First-principles data

Within RPBE on r2SCAN geometries, substitutional aluminum on an copper site in a-Cu50Zr50 (mean over sites) (remark: not checked against measurements; a learned potential made the glass; some hops end in hardly any well; only 1 site gave a value; sites were chosen for an easy hop of the host's atom) is found to have a barrier to jump into a neighbouring Cu vacancy of 0.19 eV.